Simulation summary

Mg3HgO4 (Imm2) was studied in GGA-PBEsol, where its lowest zone-center optical phonon frequency (negative if imaginary) equals 48.50 1/cm.
Within r²SCAN, Sc2Hg2Au2TeS5 (P1, triclinic) (remark: doubtful: two programs disagree under PBEsol) is found to have a CBM effective mass of 0.82 m_e.
Mo5Ta3 (Cmmm, orthorhombic) was studied in EAM (force field), where its lowest zone-center optical phonon frequency (negative if imaginary) equals 99.73 1/cm.
Al4CuCoIr2 (C222, orthorhombic) was studied in DFT-LDA, where its calculated energy gap equals 0.00 eV.